{"compound": "La6AgGa", "space_group": "C2/m, no. 12", "system": "copper substituting for silver (Cu_Ag), 1-in-4 replacement", "method": "SevenNet-l3i5 (machine-learned potential)", "remark": "doubtful: it relaxed to a cell whose proportions differ from the given one's by over 8%", "substitution energy E_sub [eV]": 0.2}
{"compound": "MgPbSSe", "space_group": "P-6m2, no. 187", "system": "antimony substituting for sulfur (Sb_S) (next to 6 Mg), 1-in-8 replacement", "method": "r2SCAN", "substitution energy E_sub [eV]": 3.2}
{"compound": "ZrTiZn4", "space_group": "F-43m", "system": "In substituting for Zn, 1 in 16", "method": "PBEsol", "substitution energy E_sub [eV]": 0.5}
{"compound": "Ga2AlN3", "space_group": "Cc, no. 9", "system": "cadmium substituting for aluminum (Cd_Al), 1-in-6 replacement", "method": "HSE06", "remark": "doubtful: the cell isn't fully relaxed", "substitution energy E_sub [eV]": 6.6}
{"compound": "AlBiS2", "space_group": "C2/m, no. 12", "system": "lead substituting for aluminum (Pb_Al), 1-in-8 replacement", "method": "PBEsol", "remark": "doubtful", "substitution energy E_sub [eV]": 3.3}
{"compound": "Al2B5N7", "space_group": "C2, no. 5", "system": "tin substituting for aluminum (Sn_Al), 1-in-6 replacement", "method": "PET-OMat-S (machine-learned potential)", "substitution energy E_sub [eV]": 5.6}
{"compound": "CdZnO2", "space_group": "Cm, no. 8", "system": "tin substituting for cadmium (Sn_Cd) (site 4 of 4), 1-in-8 replacement", "method": "PBEsol", "substitution energy E_sub [eV]": -0.4}
{"compound": "scandium digermanide", "space_group": "Cmcm, no. 63", "system": "arsenic substituting for germanium (As_Ge) (next to 2 Ge and 6 Sc), 1-in-36 replacement", "method": "PBEsol", "substitution energy E_sub [eV]": -0.5}